Simulation summary

At the r²SCANh level, monoclinic Cu2HgSiSeS3 [Cm, #8] shows an ε_inf of 7.63, a lowest zone-centre optical mode frequency of 40 cm-1 and a highest Γ-point phonon frequency including LO–TO splitting of 525 cm-1.
According to r2SCAN, orthorhombic Ti7Sn3O20 [Cmmm, #65] has an ε_inf of 5.93, a lowest zone-centre optical mode frequency of -77 cm-1 and a highest Γ-point phonon frequency including LO–TO splitting of 794 cm-1.
At the HSEsol level, rhombohedral Ba2SbCl [R-3m, #166] shows an ε_inf of 5.84, a lowest zone-centre optical mode frequency of 73 cm-1 and a highest Γ-point phonon frequency including LO–TO splitting of 154 cm-1.
At the HSE06 level, ZnAlSbTe [R3m] shows an ε_inf of 8.68, a lowest zone-centre optical mode frequency of 48 cm-1 and a highest Γ-point phonon frequency including LO–TO splitting of 337 cm-1.